Simulation summary

Task: estimate the r²SCAN result for a complex of a gallium substitutional on tin and a niobium substitutional on tin in rutile SnO2 [P4_2/mnm, tetragonal] (charge 0).
Answer: net atomic charge from Bader analysis for one Sn atom 4.7 Å from the center of the defect 2.58 e and net atomic charge from Bader analysis for one Sn atom 4.9 Å from the center of the defect 2.58 e

Q: What does r²SCAN give for N on O's site next to Sn on Si's site in alpha-quartz SiO2 [P3221] (charge -1, atom: Sn with 1 N at 1.90 Å and 3 O at 1.95 to 1.97 Å, part of the defect)?
A: The ground-state partial charge on tin from Bader analysis is 2.34 e.

Q: What does r²SCAN give for substitutional Sn on the In sublattice at an anti-phase boundary on (110) in InP [F-43m, cubic] (after sliding sideways from the ideal structure, charge +1)?
A: The Bader charge of Sn at the site nearest the fault plane is 0.69 e, the nearest-neighbor distance of Sn on the site nearest the fault plane is 2.535 Å, the QTAIM charge of Sn at a site remote from the fault is 1.06 e and the shortest interatomic distance to Sn at a site far from the fault is 2.542 Å.

Q: What does r²SCAN give for an extra Sn atom in amorphous TaC (relaxed from the largest voids, mean over sites) (remark: a learned potential made the glass)?
A: The Bader effective charge of Sn at the easiest hop's saddle, positive for electron loss is 0.31 e, the atoms-in-molecules (AIM) volume of Sn at the saddle of the easiest diffusion jump is 18.9 Å3, the magnetic moment of Sn at the easiest hop's saddle is 0.0 μ_B and the distance between Sn and the closest neighboring atom at the saddle point of the lowest-barrier jump is 2.24 Å.

Q: What does r²SCAN on r²SCAN+rVV10 geometries give for a Sn atom (in Cl2Sn; bonded to 2 Cl, and to Ru of the surface) of reacted SnCl4 (split into Cl2Sn (on Ru) and 2 × Cl (on Al and Ru)) on clean RuAl(110) surface (coverage 1.00 per nm²) (remark: other products may be lower)?
A: The initial-state Bader charge of Sn (no core hole) is 1.05 e, the final-state Bader charge of Sn, including the core-hole charge is 0.97 e and the extra electrons in the adsorbate's Bader volumes with the core hole relative to the ground state (overestimate of charge transfer) is 1.01.

Q: What does r²SCAN give for a complex of a tin substitutional on hafnium and an oxygen vacancy in baddeleyite-type HfO2 (charge 0, on the O site with 3 Hf at 2.04 to 2.14 Å, atom: Sn with 5 O at 2.12 to 2.38 Å, part of the defect)?
A: The ground-state partial charge on tin from Bader analysis is 1.48 e.

Q: What does r²SCAN give for a tin substitutional on aluminum in wurtzite AlN (charge -1, atom: Sn with 4 N at 2.16 to 2.68 Å, part of the defect)?
A: The ground-state partial charge on tin from Bader analysis is 1.05 e.

Q: What does r²SCAN+rVV10 give for Sn single atom + V_Se(top) + V_Se(bottom), same column, in free-standing 1H-MoSe2 monolayer (where it lands)?
A: The atoms-in-molecules (AIM) charge on Sn is 0.44 e, the Hirshfeld magnetic moment of Sn is 0.00 μ_B, the total magnetic moment is 0 μ_B and the minimum Sn–Mo separation is 2.93 Å.

Q: What does r²SCAN give for Sn migration by the interstitial mechanism in TiSi2 [Fddd] (axes a < b < c)?
A: The net atomic charge of Sn from Bader analysis, lowest-energy state is -0.29 e, the local magnetic moment on Sn in the most stable configuration is 0.0 μ_B, the relaxation volume in the lowest-energy state is 28.1 Å3, the d_min(Sn-Ti) in the lowest-energy configuration is 2.65 Å and the d_min(Sn-Si) in the lowest-energy configuration is 2.65 Å.

Q: What does r²SCAN give for Sn interstitial in a-Ta2N (relaxed from the largest voids, mean over sites) (remark: a learned potential made the glass)?
A: The Bader effective charge of Sn at the easiest hop's saddle, positive for electron loss is -0.58 e, the atoms-in-molecules (AIM) volume of Sn at the saddle of the easiest diffusion jump is 21.4 Å3, the magnetic moment of Sn at the easiest hop's saddle is 0.0 μ_B and the distance between Sn and the closest neighboring atom at the saddle point of the lowest-barrier jump is 2.51 Å.

Q: What does r²SCAN+rVV10 give for individual Sn atom on a free-standing 1H-MoS2 monolayer in which O occupies one S site of the upper S plane (where it lands from below)?
A: The atoms-in-molecules (AIM) charge on Sn is 0.38 e, the Hirshfeld magnetic moment of Sn is 1.28 μ_B, the total magnetic moment is 2 μ_B and the minimum Sn–S separation is 2.50 Å.

Task: estimate the r²SCAN on r²SCAN+rVV10 geometries result for a Sn atom (in F3Sn; bonded to 3 F, and to 2 O of the surface) of reacted SnF4 (split into F3HOSn (with OH from the slab, on O) and F (on Al)) on hydroxylated α-Al2O3(0001), with 15.3 bridging OH per nm² (coverage 0.73 per nm²) (remark: other products may be lower; less sure, as electrons probably drifted into a level that the hole pulls down).
Answer: final-state Bader charge of Sn, including the core-hole charge 2.94 e and extra electrons in the adsorbate's Bader volumes with the core hole relative to the ground state (overestimate of charge transfer) 0.44

Q: What does r²SCAN+rVV10 give for one Sn atom on substrate-free graphene with a hexagonal six-atom vacancy whose 6 undercoordinated edge atoms are exchanged for O (where it lands)?
A: The atoms-in-molecules (AIM) charge on Sn is 0.85 e and the minimum Sn–O separation is 2.79 Å.

Q: What does r²SCAN+rVV10 give for individual Sn atom on a free-standing 1H-WS2 monolayer in which O occupies one S site of the upper S plane (where it lands from below)?
A: The atoms-in-molecules (AIM) charge on Sn is 0.28 e, the Hirshfeld magnetic moment of Sn is 1.41 μ_B, the total magnetic moment is 2 μ_B and the minimum Sn–S separation is 2.55 Å.

Task: estimate the r²SCAN on r²SCAN+rVV10 geometries result for a Sn atom (bonded to 4 Cl, and to N of the surface) of intact adsorbed SnCl4 on NH2/NH-terminated β-Si3N4(0001) with 6.0 NH2 nm⁻² and 6.0 NH nm⁻² (coverage 0.67 per nm²).
Answer: initial-state Bader charge of Sn (no core hole) 2.10 e

Task: estimate the r²SCAN result for cleavage through a sheet of Sn on Au sites in the (111) plane of Au [Fm-3m] (3.39 Sn per nm² or 1 per 4 primitive cells of the plane, neutral cell, cut between atomic planes 2.38 Å apart, with Sn on the relaxed surface after cleaving).
Answer: partial charge on tin from Bader analysis 0.76 e, nearest Sn–Au separation 2.922 Å and signed perpendicular distance Δz of Sn above the outermost atom of the host 0.17 Å